Crystal	Symmetry	Case	Method	Remark	Result
hafnium zirconium titanium silicide (HfZrTi<sub>2</sub>Si<sub>4</sub>)	#47	P = 12 GPa	PW91	-	density of states within about 0.2 eV of the Fermi energy 0.490 states/eV per atom
niobium ruthenium oxide (NbRuO<sub>4</sub>)	#65	ε<sub>biax</sub> = +0.5% in the (010) plane	DFT-PBEsol	-	density of states within about 0.2 eV of the Fermi energy 0.694 states/eV per atom; strain energy per atom 0.972 meV per atom; mean in-plane stress σ<sub>∥</sub> (positive = tensile) 3.185 GPa
WMoGe2Si2	Cm	+2.4% biaxial strain in the (010) plane, other dimensions held	optB88-vdW	-	density of states within about 0.2 eV of the Fermi energy 0.198 states/eV per atom
full-Heusler Co<sub>2</sub>FeIn	-	ε<sub>biax</sub> = -1.5% in the (001) plane	DFT-PBE	doubtful	density of states within about 0.2 eV of the Fermi energy 0.387 states/eV per atom; DOS spin polarization near E<sub>F</sub> 8.84 %